Crystal  Space group  Method  Average volume per atom [Å^3/atom]
Ca2Ti3O8  R-3m  PBE0  12.3